## Ti4Cu3Ni3 in Cmmm, No. 65, 1/1 SL
DFT-PBEsol results
average distance from Ni to its 14 nearest neighbors: 2.728 angstrom